- K2PdS2 (Immm): HSE06 calculated widest gap in the density of states around EF 2.239 eV, calculated HOMO-LUMO energy gap ΔEHL 2.239 eV
- AgAlSiO4 (I-4): DSH calculated widest gap in the density of states around EF 6.221 eV, calculated HOMO-LUMO energy gap ΔEHL 6.221 eV
- Ba4Zr3O10 (I4/mmm): HISS calculated widest gap in the density of states around EF 5.491 eV, calculated HOMO-LUMO energy gap ΔEHL 5.491 eV
- corundum-type In2O3 (R-3c), lithium substitutional on indium, Li doping level: 3.57%: HISS calculated widest gap in the density of states around EF 1.703 eV, calculated HOMO-LUMO energy gap ΔEHL 1.074 eV, total spin moment per cell 2 μB, largest atomic spin magnetic moment 0.615 μB; vs observed: undoped In2O3 (corundum (α), R-3c): optical gap = 3.7 eV
- InAl2BP4 (Amm2): rMS-RPBEl calculated widest gap in the density of states around EF 0.870 eV, calculated HOMO-LUMO energy gap ΔEHL 0.870 eV
- TiSn4S9Se (P1), neutral vacant sulfur site (site 6 of 9), 30-atom supercell: HSE06+D3(BJ) calculated widest gap in the density of states around EF 0.787 eV, calculated HOMO-LUMO energy gap ΔEHL 0.787 eV
- B4P2AsSb (Pmm2), gallium substitutional on boron (next to 2 P and 2 Sb), 1 of 16 replaced: HSE06 calculated widest gap in the density of states around EF 0.860 eV, calculated HOMO-LUMO energy gap ΔEHL 0.860 eV
- LiLuPdGe (F-43m), neutral lithium on the germanium site, 32-atom supercell: r2SCAN calculated widest gap in the density of states around EF 0.363 eV, calculated HOMO-LUMO energy gap ΔEHL 0.000 eV
- Cu2CdGeSSe3 (P1), mercury substitutional on cadmium, 1 of 5 replaced: HSEsol calculated widest gap in the density of states around EF 0.992 eV, calculated HOMO-LUMO energy gap ΔEHL 0.992 eV
- ScIn3S6 (R3), selenium substitutional on sulfur (site 2 of 2), 1 of 18 replaced: B1WC calculated widest gap in the density of states around EF 2.239 eV, calculated HOMO-LUMO energy gap ΔEHL 2.239 eV
- NaYP2O7 (P21), Ca substituting for Na, 1 in 4: HSE06 calculated widest gap in the density of states around EF 6.826 eV, calculated HOMO-LUMO energy gap ΔEHL 0.000 eV
- Ga8TeSe4S3 (P3m1): LDA calculated widest gap in the density of states around EF 0.222 eV, calculated HOMO-LUMO energy gap ΔEHL 0.222 eV